First-principles data

Q: What does r2SCAN meta-GGA give for TiTeSe [P21/m, monoclinic]?
A: The minimum plasma frequency over all directions is 0.53 eV, the free-carrier plasma frequency along the direction where it is highest is 2.07 eV, the RMS Fermi velocity v_F,rms is 3.30 10⁵ m/s, the ρλ product is 69.4 10⁻¹⁶ Ω m², the minimum ρλ over the transport axes is 49.4 10⁻¹⁶ Ω m² and the worst-axis ρλ product is 329.0 10⁻¹⁶ Ω m².

Q: What does r2SCAN meta-GGA give for beta-zirconium monosilicide?
A: The minimum plasma frequency over all directions is 3.36 eV, the free-carrier plasma frequency along the direction where it is highest is 3.95 eV, the RMS Fermi velocity v_F,rms is 6.12 10⁵ m/s, the ρλ product is 23.8 10⁻¹⁶ Ω m², the minimum ρλ over the transport axes is 21.4 10⁻¹⁶ Ω m² and the worst-axis ρλ product is 26.8 10⁻¹⁶ Ω m².

Task: estimate the r2SCAN meta-GGA result for SrPr4Pt5 [Cmcm].
Answer: minimum plasma frequency over all directions 1.85 eV, free-carrier plasma frequency along the direction where it is highest 4.94 eV, RMS Fermi velocity v_F,rms 5.13 10⁵ m/s, ρλ product 17.0 10⁻¹⁶ Ω m², minimum ρλ over the transport axes 11.3 10⁻¹⁶ Ω m² and worst-axis ρλ product 66.6 10⁻¹⁶ Ω m²

Task: estimate the r2SCAN meta-GGA result for Ga2Mg [P63/mmc, hexagonal].
Answer: minimum plasma frequency over all directions 4.29 eV, free-carrier plasma frequency along the direction where it is highest 5.33 eV, RMS Fermi velocity v_F,rms 8.71 10⁵ m/s, ρλ product 17.7 10⁻¹⁶ Ω m², minimum ρλ over the transport axes 15.7 10⁻¹⁶ Ω m² and worst-axis ρλ product 23.9 10⁻¹⁶ Ω m²

Q: What does r2SCAN meta-GGA give for TlPd5As [P4/mmm, tetragonal]?
A: The minimum plasma frequency over all directions is 2.99 eV, the free-carrier plasma frequency along the direction where it is highest is 3.50 eV, the RMS Fermi velocity v_F,rms is 6.51 10⁵ m/s, the ρλ product is 34.0 10⁻¹⁶ Ω m², the minimum ρλ over the transport axes is 26.2 10⁻¹⁶ Ω m² and the worst-axis ρλ product is 40.0 10⁻¹⁶ Ω m².

Q: What does DFT (PBE) give for Al3Tc2Th [P6/mmm, hexagonal]?
A: The minimum plasma frequency over all directions is 3.69 eV, the free-carrier plasma frequency along the direction where it is highest is 6.57 eV, the RMS Fermi velocity v_F,rms is 4.75 10⁵ m/s, the ρλ product is 10.7 10⁻¹⁶ Ω m², the minimum ρλ over the transport axes is 6.3 10⁻¹⁶ Ω m² and the worst-axis ρλ product is 16.5 10⁻¹⁶ Ω m².

Q: What does r2SCAN meta-GGA give for SnNb6Sb [Pm-3, cubic]?
A: The minimum plasma frequency over all directions is 3.10 eV, the free-carrier plasma frequency along the direction where it is highest is 3.10 eV, the RMS Fermi velocity v_F,rms is 2.34 10⁵ m/s, the ρλ product is 14.8 10⁻¹⁶ Ω m², the minimum ρλ over the transport axes is 14.8 10⁻¹⁶ Ω m² and the worst-axis ρλ product is 14.8 10⁻¹⁶ Ω m².

Q: What does r2SCAN meta-GGA give for Ir5Mg2B2As [P4/mbm, tetragonal]?
A: The minimum plasma frequency over all directions is 2.96 eV, the free-carrier plasma frequency along the direction where it is highest is 5.85 eV, the RMS Fermi velocity v_F,rms is 5.58 10⁵ m/s, the ρλ product is 17.5 10⁻¹⁶ Ω m², the minimum ρλ over the transport axes is 9.2 10⁻¹⁶ Ω m² and the worst-axis ρλ product is 31.9 10⁻¹⁶ Ω m².